{"formula": "MgIr2Zn6", "sg": "R-3m", "case": "(11-20) surface, 3.6 Å film", "xc": "DFT (r2SCAN)", "surface energy [J m-2]": 1.2}
{"formula": "ceria (CeO2)", "sg": "Fm-3m", "case": "neutral O vacancy, 48-atom cell", "xc": "hybrid DFT (HSE06)", "computed largest spacing between adjacent energy levels near the Fermi level [eV]": 3.070, "computed E_gap (HOMO-LUMO) [eV]": 0.000, "net spin magnetization integrated over the cell [Bohr magnetons]": 2, "highest spin moment of any atom [Bohr magnetons]": 0.207, "measured": "undoped CeO2 (Fm-3m): band gap 3.19 eV"}
{"formula": "Cd2Zn3S3Se2 (11-20)", "sg": "#160", "case": "8.0-Å-thick slab", "xc": "PET-OMat-S+D3(BJ) (machine-learned potential)", "surface energy [J m-2]": 0.5}
{"formula": "Ca3Sn", "sg": "P63/mmc", "xc": "DFT (r2SCAN)", "density of electronic states g(E) within roughly 0.2 eV on either side of the Fermi level [states/eV per atom]": 0.306}